an isolated F atom on unsupported graphene containing an SW(55-77) defect (at the TS for diffusion through the layer) was studied in rev-vdW-DF2 on r²SCAN+rVV10 geometries (remark: bonds of the sheet break open), where its net spin magnetisation equals 0.96 μB.
interstitial O near the a-HfO$_2$/a-InGaZnO$_4$ interface (depth 0.7 Å in amorphous InGaZnO$_4$ measured from interface 1, bonds to 1 In and 1 O in the +1 charge state and to 1 Ga, 1 In and 1 Zn in the -2 state) was studied in HSE06 (remark: one site in one model; the defect moves or rebonds away from this site; its depth differs with its charge), where its net magnetic moment (spin only) in charge state -1 equals 1 μB, its shortest bond length of the O atom, to Ga, charge state -1 equals 1.924 Å, its IAO-based partial atomic charge on O at total charge -1 equals -0.55 e and its maximum Hirshfeld spin moment on a single atom (O), charge state -1 equals 0.65 μB.
Within HSE06, N on Si's site near the interface of SiO2 on Si(001) (2.9 Å into the Si from interface 2, at a site bonded to 4 Si) (remark: one site in one model) is found to have a net magnetic moment (spin only) in charge state -1 of 0.00 μB, a shortest bond length of the N atom, to Si, charge state -1 of 1.804 Å and an IAO-based partial atomic charge on N at total charge -1 of -0.98 e.
Within HSE06, C replacing Si near the SiO$_2$/4H-SiC interfaces on both polar faces (model 3) (depth 5.1 Å in a-SiO$_2$ from interface 1 with the Si face (0001) of 4H-SiC, site with 4 O neighbours) (remark: one site in one model) is found to have a net magnetic moment (spin only) in charge state 0 of 0.00 μB, a shortest bond length of the C atom, to O, charge state 0 of 1.394 Å and an IAO-based partial atomic charge on C at total charge 0 of 0.81 e.
interstitial O near the a-HfO$_2$/a-InGa$_3$Zn$_2$O$_8$ interface (5.9 Å into the amorphous InGa3Zn2O8 from interface 1, bonded to 1 Ga + 1 O + 1 Zn at charge 0, bonded to 3 Ga at charge -2) was studied in HSE06 (remark: one site in one model; the defect moves or rebonds away from this site; its depth differs with its charge), where its net magnetic moment (spin only) in charge state -1 equals 1 μB, its shortest bond length of the O atom, to Ga, charge state -1 equals 1.892 Å, its IAO-based partial atomic charge on O at total charge -1 equals -0.64 e and its maximum Hirshfeld spin moment on a single atom (O), charge state -1 equals 0.48 μB.
an O vacancy near the interface of amorphous La2O3 on amorphous SiO2 (2.9 Å into the amorphous La2O3 from interface 2, at a site bonded to 4 La) was studied in HSE06 (remark: one site in one model; the carrier is trapped on other atoms nearby), where its net magnetic moment (spin only) in charge state +1 equals 1 μB, its shortest La-La distance across the vacancy in charge state +1 equals 3.90 Å and its maximum Hirshfeld spin moment on a single atom (La), charge state +1 equals 0.27 μB.
Ti_i in Si-rich a-SiN:H with 13 at.% H (net charge +1, mean of the cells) was studied in r2SCAN (remark: the glass is a bond-switching model), where its N↑ − N↓ at the saddle point of migration equals 1 μB, its nearest-neighbour distance of Ti at the migration saddle point equals 1.85 Å and its strain energy of the glass at the transition state of migration equals 4.54 eV.
an H interstitial near the interface of pseudomorphic Al$_{0.5}$Ga$_{0.5}$N with GaN(0001) (2.4 Å into the Al0.5Ga0.5N from interface 1, the Ga face, (0001), of GaN against Al0.5Ga0.5N, bonded to 1 N at charge +1, bonded to 1 Al + 2 Ga at charge -1) was studied in HSE06 (remark: one site in one model), where its net magnetic moment (spin only) in charge state 0 equals 1 μB, its IAO-based partial atomic charge on H at total charge 0 equals 0.04 e and its maximum Hirshfeld spin moment on a single atom (H), charge state 0 equals 0.35 μB.
a single Si atom on freestanding 1L h-BN with one V_B defect (at the TS for diffusion through the layer) was studied in rev-vdW-DF2 on r²SCAN+rVV10 geometries, where its net spin magnetisation equals 1 μB.
S-decorated O vacancy near the interface of amorphous HfO$_2$ on amorphous In$_2$O$_3$ (within non-crystalline In$_2$O$_3$, 6.5 Å from interface no. 1) was studied in HSE06 (remark: one site in one model), where its net magnetic moment (spin only) in charge state +1 equals 1 μB, its shortest bond length of the S atom, to In, charge state +1 equals 2.557 Å, its IAO-based partial atomic charge on S at total charge +1 equals -0.26 e and its maximum Hirshfeld spin moment on a single atom (O), charge state +1 equals 0.57 μB.
S-decorated O vacancy near the interface of amorphous Al$_2$O$_3$ on amorphous InGa$_3$Zn$_2$O$_8$ (within non-crystalline Al$_2$O$_3$, 0.7 Å from interface no. 1) was studied in HSE06 (remark: one site in one model; the passivant doesn't stay bonded at the defect; its depth differs with its charge), where its net magnetic moment (spin only) in charge state +5 equals 1 μB, its shortest bond length of the S atom, to O, charge state +5 equals 1.489 Å, its IAO-based partial atomic charge on S at total charge +5 equals 1.24 e and its maximum Hirshfeld spin moment on a single atom (S), charge state +5 equals 0.49 μB.
Ga_i in Si-rich a-SiN:H with 13 at.% H (net charge +1, mean of the cells) was studied in r2SCAN (remark: the glass is a bond-switching model), where its total magnetic moment in the initial state of migration equals 0.0 μB, its nearest-neighbour distance of Ga in the initial state of migration equals 1.99 Å and its E$_{strain}$ of the glass (initial state of migration) equals 2.93 eV.
an O vacancy with added 2 H near the interface of HfO2/SiO2 on Si0.75Ge0.25(001) strained to Si (1.3 Å into the amorphous SiO2 from interface 1, the upper (001) face of Si0.75Ge0.25 against SiO2) was studied in HSE06 (remark: one site in one model; the passivant doesn't stay bonded at the defect; its depth differs with its charge), where its net magnetic moment (spin only) in charge state +1 equals 1 μB and its maximum Hirshfeld spin moment on a single atom (Si), charge state +1 equals 0.32 μB.
a Ga DB (3 N back-bonds) with Ge on the Ga site, Si$_3$N$_4$ on polar GaN, near-interface (Ga-face GaN(0001)/Si$_3$N$_4$, interface no. 1, 0.6 Å on the GaN side) was studied in HSE06 (remark: one site in one model), where its net magnetic moment (spin only) in charge state +2 equals 0.00 μB, its shortest bond length of the Ge atom, to N, charge state +2 equals 1.808 Å and its IAO-based partial atomic charge on Ge at total charge +2 equals 1.29 e.
Within HSE06, a single indium vacancy near the interface of fully strained In$_{0.5}$Ga$_{0.5}$As on (001)-oriented InP (InP side of interface 1, depth 3.7 Å, 4 P first neighbours) (remark: one site in one model) is found to have a net magnetic moment (spin only) in charge state -2 of 1 μB, a shortest P-P distance across the vacancy in charge state -2 of 3.66 Å and a maximum Hirshfeld spin moment on a single atom (P), charge state -2 of 0.64 μB.